With DFT (PBEsol), we obtain for Ti₂SiGe [Cmmm] a cell volume per atom of 14.8 Å³ per atom. With DFT (r2SCAN), we obtain for Sc₃InY₂N₆ [P3m1] a cell volume per atom of 12.7 Å³ per atom. Calculations on Sn₂SSe₂Te [P3m1] with DFT-LDA (remark: doubtful: it relaxed to a cell whose proportions differ from the given one's by over 8%) yield a cell volume per atom of 24.8 Å³ per atom. Calculations on CsAgTe [P6₃/mmc] with WC yield a cell volume per atom of 36.0 Å³ per atom. Calculations on Mg₃ZnO₄ [Pmmm] with DFT (r2SCAN) yield a cell volume per atom of 9.4 Å³ per atom. With DFT (r2SCAN), we obtain for Si₄GeSn₃ [P2] a cell volume per atom of 25.5 Å³ per atom. Calculations on LaNi2SbC [Cmcm] with DFT (PBEsol) yield a cell volume per atom of 16.4 Å³ per atom. With WC, we obtain for CaPdAs₂O₆ [R3] a cell volume per atom of 14.2 Å³ per atom. With DFT (PBEsol), we obtain for In₂GaAl₂P₅ [I-4m2] a cell volume per atom of 22.2 Å³ per atom. With HSE03, we obtain for SrAuIn₂Ge [I4mm] (+0.5% uniaxial strain along [110]) a cell volume per atom of 24.9 Å³ per atom. Calculations on Cd₃Zn₂Te₅ [Imm2] with r2SCAN+D3(BJ)-ATM yield a cell volume per atom of 31.9 Å³ per atom. Calculations on MgPtGa3 [I4mm] with PET-OMAD-S (machine-learned potential) yield a cell volume per atom of 17.5 Å³ per atom. With SCAN+rVV10, we obtain for zirconium ditelluride (ZrTe₂) [R-3m] a cell volume per atom of 32.1 Å³ per atom. With DFT (r2SCAN), we obtain for LaZnAl [Imm2] a cell volume per atom of 23.0 Å³ per atom. With DFT (r2SCAN), we obtain for MnCoNi₁₀ [C2/m] a cell volume per atom of 10.8 Å³ per atom. Calculations on Mn3Ni [Pm-3m] with PET-OMat-S (machine-learned potential) yield a cell volume per atom of 11.3 Å³ per atom.